r2SCAN+rVV10 predicts that HfCl4 adsorbed on a full inhibitor layer of trimethoxy(propyl)silane (bound by Si(nPr)(OMe)3 + H* → SiC5H13O2* + CH4O; 1.6 per nm²), less one molecule per cell, on amorphous Ta2O5 with 4.7 OH per 100 Å² of surface (in-plane cell area 1.27 nm²) (remark: one patch of a glass that a learned potential made; the slab has a lower form) has a shortest distance from the molecule's Cl to the surface's H of 2.05 Å, a shortest distance from the molecule's Hf to the surface's O of 2.28 Å, a height of the precursor's Hf above the undisturbed layer's top heavy atom of 0.3 Å and a net Bader charge of the adsorbed molecule of -0.07 e.
r2SCAN+rVV10 predicts that MoO2Cl2 adsorbed on a full inhibitor layer of 1,3-diisopropylimidazol-2-ylidene (bound by IiPr → IiPr*; 0.9 per nm²) on amorphous Al2O3 with 7.2 OH per nm² (1.11 nm² cell) (remark: one patch of a glass that a learned potential made; the slab has a lower form) has a shortest distance from the molecule's Cl to the surface's H of 2.26 Å, a shortest distance from the molecule's O to the surface's H of 1.89 Å, a shortest distance from the molecule's Mo to the surface's O of 2.07 Å, a height of the precursor's Mo above the undisturbed layer's top heavy atom of -1.6 Å and a net Bader charge of the adsorbed molecule of -0.20 e.
r2SCAN+rVV10 predicts that MoCl5 adsorbed on a full inhibitor layer of methanesulfonic acid (bound by MeSO3H + NH2* → CH3SO3* + NH3; 3.4 per nm²), less one molecule per cell, on amorphous Si3N4 with 4.3 NH2 and 4.3 NH per nm² (1.16 nm² cell) (remark: one patch of a glass that a learned potential made; the slab has a lower form) has a shortest distance from the molecule's Cl to the surface's H of 2.52 Å, a shortest distance from the molecule's Mo to an inhibitor's O of 2.22 Å, a height of the precursor's Mo above the undisturbed layer's top heavy atom of 0.5 Å and a net Bader charge of the adsorbed molecule of -0.13 e.
r2SCAN+rVV10 gives MoO2Cl2 adsorbed on a full inhibitor layer of bis(dimethylamino)dimethylsilane (bound by SiMe2(NMe2)2 + 2 H* → SiC4H13N* + C2H7N; 2.0 per nm²), less one molecule per cell, on amorphous WO3 slab with a surface OH density of 4.1 per nm², modeling the native oxide on tungsten (in-plane cell area 1.46 nm²) (remark: one patch of a glass that a learned potential made) a shortest distance from the molecule's Cl to the surface's H of 1.99 Å, a shortest distance from the molecule's O to the surface's W of 2.16 Å, a shortest distance from the molecule's Mo to the surface's O of 1.84 Å, a height of the precursor's Mo above the undisturbed layer's top heavy atom of -1.4 Å and a net Bader charge of the adsorbed molecule of -0.33 e.
r2SCAN+rVV10 predicts that HfCl4 adsorbed on a full inhibitor layer of butylphosphonic acid (bound by BuPO3H2 + OH* → PC4H10O3* + H2O; 3.4 per nm²) on amorphous MoO3, OH coverage 4.1 nm⁻² (native MoOx model) (in-plane cell area 1.46 nm²) (remark: a structure isn't fully relaxed; one patch of a glass that a learned potential made) has a shortest distance from the molecule's Cl to the surface's H of 2.05 Å, a shortest distance from the molecule's Hf to an inhibitor's O of 2.09 Å, a height of the precursor's Hf above the undisturbed layer's top heavy atom of -1.8 Å and a net Bader charge of the adsorbed molecule of -0.07 e.
r2SCAN+rVV10 predicts that MoO2Cl2 adsorbed on a full inhibitor layer of trimethoxy(propyl)silane (bound by Si(nPr)(OMe)3 + H* → SiC5H13O2* + CH4O; 2.0 per nm²) on amorphous TiO2 with 4.1 OH per 100 Å² of surface (in-plane cell area 1.46 nm²) (remark: one patch of a glass that a learned potential made) has a shortest distance from the molecule's Cl to the surface's H of 2.59 Å, a shortest distance from the molecule's Cl to the surface's Ti of 2.58 Å, a shortest distance from the molecule's Mo to the surface's O of 2.02 Å, a height of the precursor's Mo above the undisturbed layer's top heavy atom of -4.0 Å and a net Bader charge of the adsorbed molecule of -0.16 e.
r2SCAN+rVV10 gives MoOCl4 adsorbed on AlN(0001) with every outermost Al atom capped, 75% by NH2 and 25% by NH3 (in-plane cell area 1.00 nm²) (remark: an electron probably moves on adsorption; the adsorbed molecule is an ion; the polar slab has an unscreened field) a shortest distance from the molecule's Cl to the surface's H of 2.58 Å and a net Bader charge of the adsorbed molecule of -0.47 e.
r2SCAN+rVV10 gives dichlorobis(cyclopentadienyl)hafnium adsorbed on a full inhibitor layer of acetylacetone (enol) (bound by Hacac + OH* → C5H7O2* + H2O; 3.3 per nm²) on amorphous HfO2 with 6.7 OH per 100 Å² of surface (in-plane cell area 1.19 nm²) (remark: one patch of a glass that a learned potential made) a shortest distance from the molecule's Cl to the surface's H of 2.52 Å, a height of the precursor's Hf above the undisturbed layer's top heavy atom of 1.8 Å and a net Bader charge of the adsorbed molecule of 0.00 e.
r2SCAN+rVV10 predicts that MoCl5 adsorbed on a full inhibitor layer of (dimethylamino)trimethylsilane (bound by SiMe3(NMe2) + H* → SiC3H9* + C2H7N; 2.5 per nm²) on a-Si2N2O surface with 1.7 NH2 nm⁻², 3.4 OH nm⁻² and 3.4 NH nm⁻² (in-plane cell area 1.18 nm²) (remark: one patch of a glass that a learned potential made; the slab has a lower form) has a shortest distance from the molecule's Cl to the surface's H of 2.77 Å, a height of the precursor's Mo above the undisturbed layer's top heavy atom of 2.2 Å and a net Bader charge of the adsorbed molecule of -0.21 e.
r2SCAN+rVV10 predicts that GeCl4 adsorbed on amorphous SiO2 with a methylated surface, used as a model of SiOCH, having 2.8 Si-CH3 and 1.4 OH per square nanometer (in-plane cell area 1.45 nm²) (remark: one patch of a glass that a learned potential made; the slab may have a lower form) has a shortest distance from the molecule's Cl to the surface's H of 2.61 Å and a net Bader charge of the adsorbed molecule of 0.02 e.